{"compound": "one CH₄ molecule + free-standing holey graphene (six-atom ring vacancy, 6 rim atoms each decorated with a single H)", "method": "RPBE-D3(0) on r2SCAN+rVV10 geometries", "remark": "r2SCAN+rVV10 missed its lab check on the few such cases measured; partly strain, at r2SCAN+rVV10's lattice constant", "energy of the penetration transition state with respect to the free gas [eV]": 2.57, "permeation barrier height E(TS) − E(physisorbed) [eV]": 2.76}
{"compound": "one H2O molecule on free-standing monolayer h-BN with a triangular nine-atom hole (six B and three N) whose 9 rim atoms each carry one H", "method": "r2SCAN+rVV10", "remark": "r2SCAN+rVV10 missed its lab check on the few such cases measured; the top lies outside the opening, and another way may avoid it; only a gas that has settled in a well meets a barrier", "energy of the penetration transition state with respect to the free gas [eV]": -0.32}